When oxygen at an interstitial site near the junction of orthorhombic-phase HfO$_2$(100) and amorphous SiO$_2$ (0.5 Å into amorphous SiO$_2$ from interface 1, bonded to 1 Hf + 1 O at charge +1 and to 1 Hf + 1 Si at charge -2) is calculated with HISS (remark: one site in one model; shallow levels aren't counted), the stable charge with the Fermi level at the VBM of orthorhombic HfO2 is 1 e and the stable charge with the Fermi level at the CBM of orthorhombic HfO2 is -2 e.

We ran TASK on hydrogen at an interstitial site near the junction of orthorhombic-phase HfO$_2$(100) and amorphous Al$_2$O$_3$ (d = 3.5 Å from interface 1 into a-Al$_2$O$_3$, bonding: 1 O (q = +1), 2 Al (q = -1)) (remark: one site in one model; shallow levels aren't counted; its depth differs with its charge) and found that its stable charge with the Fermi level at the VBM of orthorhombic HfO2 is 1 e and its stable charge with the Fermi level at the CBM of orthorhombic HfO2 is -1 e.